Within transition-state theory on RPBE//r2SCAN+rVV10, the etch step (*Si)2(*SiH)CF + HF(g) → (*Si)(*SiH)CHF + *SiF (HF breaking the C-Si back bond; C in place of the reacting Si atom) on Si(100)-(2×1), with one H on each dimer atom (1.18 nm² cell) (remark: r2SCAN+rVV10 missed its lab check on barriers) is found to have a log10 of the rate of crossing the barrier in s⁻¹ (from the gas at 1 Torr, per free site, 25 °C) of -24.2, a log10 of the rate of crossing the barrier in s⁻¹ (from the gas at 1 Torr, per free site, 250 °C) of -12.5 and a log10 of the rate of crossing the barrier in s⁻¹ (from the gas at 1 Torr, per free site, 600 °C) of -6.2.
The etch step (*Ge)(*GeH)(*Si)SiH + H2O(g) → (*Ge)(*GeH)(*Si)Si(OH) + H2(g) (H2O replacing H) on Si0.5Ge0.5(100)-(2×1), with one H on each dimer atom (at a site where one Si atom starts bonded to H at 1.49, Si at 2.36, Ge at 2.40, Ge at 2.45 Å, 1.22 nm² cell) was studied in transition-state theory on rev-vdW-DF2//r2SCAN+rVV10 (remark: r2SCAN+rVV10 missed its lab check on barriers; one random arrangement of the alloy), where its log10 of the rate of crossing the barrier in s⁻¹ (from the gas at 1 Torr, per free site, 25 °C) equals -18.0, its log10 of the rate of crossing the barrier in s⁻¹ (from the gas at 1 Torr, per free site, 250 °C) equals -9.1, its log10 of the rate of crossing the barrier in s⁻¹ (from the gas at 1 Torr, per free site, 600 °C) equals -4.2, its log10 of the rate constant of crossing the barrier in s⁻¹ (from the adsorbed state, 25 °C) equals -11.4 and its log10 of the rate constant of crossing the barrier in s⁻¹ (from the adsorbed state, 250 °C) equals -1.5.
Within transition-state theory on RPBE//r2SCAN+rVV10, the etch step (*O)3Si(CH3) + HF(g) → (*O)2SiF(CH3) + *OH (HF breaking the Si-O back bond) on amorphous SiO₂ with a surface Si-CH₃ density of 4.1 nm⁻² (at the Si that starts bonded to O at 1.61, O at 1.64, O at 1.66 and C at 1.84 Å, whose 1.66 Å bond breaks, 1.45 nm² cell) (remark: r2SCAN+rVV10 missed its lab check on barriers; may include the release of crowding strain; one patch of a glass that a learned potential made; one site of one small amorphous model) is found to have a log10 of the rate of crossing the barrier in s⁻¹ (from the gas at 1 Torr, per free site, 25 °C) of -16.5, a log10 of the rate of crossing the barrier in s⁻¹ (from the gas at 1 Torr, per free site, 250 °C) of -8.3, a log10 of the rate of crossing the barrier in s⁻¹ (from the gas at 1 Torr, per free site, 600 °C) of -3.9, a log10 of the rate constant of crossing the barrier in s⁻¹ (from the adsorbed state, 25 °C) of -10.0 and a log10 of the rate constant of crossing the barrier in s⁻¹ (from the adsorbed state, 250 °C) of -0.6.
Within transition-state theory on r2SCAN+rVV10, the etch step NF3(g) → F (on 1 Ge) + NF2 (on 1 Ge) (NF3 breaking its N-F bond) on clean Ge(100)-p(2×2) with buckled dimers (1.28 nm² cell) (remark: not checked against measurements) is found to have a log10 of the rate of crossing the barrier in s⁻¹ (from the gas at 1 Torr, per free site, 25 °C) of 3.9, a log10 of the rate of crossing the barrier in s⁻¹ (from the gas at 1 Torr, per free site, 250 °C) of 3.4, a log10 of the rate of crossing the barrier in s⁻¹ (from the gas at 1 Torr, per free site, 600 °C) of 3.4, a log10 of the rate constant of crossing the barrier in s⁻¹ (from the adsorbed state, 25 °C) of 10.6, a log10 of the rate constant of crossing the barrier in s⁻¹ (from the adsorbed state, 250 °C) of 11.6 and a log10 of the rate constant of crossing the barrier in s⁻¹ (from the adsorbed state, 600 °C) of 12.1.